Calculated properties

amorphous SiO2 with 4.1 OH/nm², reaction O-H* + MoO2Cl2 → O-MoO2Cl* + HCl at a full inhibitor layer of butylphosphonic acid (bound by BuPO3H2 + OH* → PC4H10O3* + H2O; 3.4 per nm²), less one molecule per cell,, 1.45 nm² cell | r2SCAN+rVV10 (remark: not checked against measurements; an unconfirmed saddle; one patch of a glass that a learned potential made; the slab has a lower form) | transition-state energy referenced to the reactants at infinite separation: -0.19 eV | surface reaction barrier starting from the adsorbed state: 1.05 eV
amorphous Si3N4 with 4.3 NH2 and 4.3 NH per nm², reaction N-H* + MoF6 → N-MoF5* + HF at a full inhibitor layer of acetic acid (bound by AcOH + NH2* → C2H3O2* + NH3; 4.3 per nm²), less one molecule per cell,, 1.16 nm² cell | r2SCAN+rVV10 (remark: not checked against measurements; its edge-sharing tetrahedra may be unusually reactive; one patch of a glass that a learned potential made; the slab has a lower form) | transition-state energy referenced to the reactants at infinite separation: 0.32 eV | surface reaction barrier starting from the adsorbed state: 1.23 eV | change in transition-state energy due to the inhibitor (inhibited − uninhibited, most favorable site on each): 0.96 eV | ΔE, separated reactants → adsorbed products: -0.96 eV | ΔEr for non-interacting reactants going to non-interacting products: -0.39 eV
bare W(110), reaction [C5H14NSi]* + Si2Cl6 → Cl* + [C5H14NSi]Si(SiCl3)Cl2* at a full inhibitor layer of (dimethylamino)trimethylsilane (bound by SiMe3(NMe2) → SiC5H14N* + ½ H2; 2.0 per nm²), 1.48 nm² cell | r2SCAN+rVV10 (remark: not checked against measurements; an unconfirmed saddle) | transition-state energy referenced to the reactants at infinite separation: 0.55 eV | surface reaction barrier starting from the adsorbed state: 1.02 eV
bare Ru(0001), reaction [C4H9S]* + Hf(NEtMe)4 → NEtMe* + [C4H9S]Hf(NEtMe)3 (Hf(NEtMe)4 = tetrakis(ethylmethylamido)hafnium) at a full inhibitor layer of butanethiol (bound by BuSH → C4H9S* + ½ H2; 5.7 per nm²), 1.57 nm² cell | rev-vdW-DF2//r2SCAN+rVV10 (remark: not checked against measurements; a surface atom is drawn up, over an unknown barrier; an inhibitor lifts off the surface, over an unknown barrier; from a constrained structure, not a true saddle) | transition-state energy referenced to the reactants at infinite separation: 7.53 eV | surface reaction barrier starting from the adsorbed state: 8.11 eV